- epsilon-diindium trisulfide, mercury at the indium position (Hg_In), sublattice concentration 1/12: LDA (remark: doubtful: the moment doesn't fit the electron count, so bands are partly filled on this k-mesh) M_tot per cell 0.747 Bohr magnetons, maximum atom-resolved spin moment 0.065 Bohr magnetons
- CsRbZrCl6 (F-43m), neutral Cs vacancy, 36-atom cell: PBE average outward relaxation of the first-neighbor shell around the defect 0.033 Å, largest atomic shift in the host crystal 0.051 Å
- Mo4S5Se3 (P3m1, No. 156), neutral molybdenum vacancy (V_Mo) (site 2 of 4), pure-element reservoirs, 36-atom supercell: PBE+D3(BJ) defect formation energy 5.19 eV
- GeSi2C2Sn (P3m1), neutral Ge vacancy (site 2 of 2), 48-atom cell: PBE density of states N(E) averaged over approximately EF ± 0.4 eV 0.092 states/eV per atom
- Sn3Si5 (R3m, No. 160), arsenic at the silicon position (As_Si) (site 4 of 5), +1.6% (0001) epitaxial strain, dopant fraction 1/20: LDA density of states N(E) averaged over approximately EF ± 0.4 eV 0.110 states/eV per atom
- Pb6SSe3Te2 (Pm, No. 6), neutral selenium-on-lead antisite defect (Se_Pb) (site 2 of 6), cell size N_atoms = 24: PBEsol average outward relaxation of the first-neighbor shell around the defect 0.119 Å, largest atomic shift in the host crystal 0.318 Å
- ZrGa2-type TiAl2, (010) surface, 18.1 Å thick: PBEsol average nearest-neighbour interatomic distance 2.712 Å, slab thickness between the outermost nuclei 16.31 Å, shortest interatomic distance 2.666 Å
- LaNi2Si (R-3m), neutral La vacancy, 32-atom cell, from the pure elements: PBEsol defect formation energy 3.68 eV
- Ca2SrMgSi2 (P2_1/c, No. 14), lanthanum at the calcium position (La_Ca) (8-fold site), sublattice concentration 1/8: PW91 (remark: doubtful) M_tot per cell 0.262 Bohr magnetons, maximum atom-resolved spin moment 0.042 Bohr magnetons
- TiSnO4 (I-4m2, No. 119), (100) surface, 3.8 Å thick: LDA electron affinity χ 5.10 eV
- HfTiV2O8 (Cm, No. 8), neutral vanadium vacancy (Vac_V) (5-fold site), cell size N_atoms = 36: PBEsol average outward relaxation of the first-neighbor shell around the defect 0.157 Å, largest atomic shift in the host crystal 0.270 Å
- Nb2VSn (Ama2, No. 40): AM05 heat of formation -0.16 eV atom⁻¹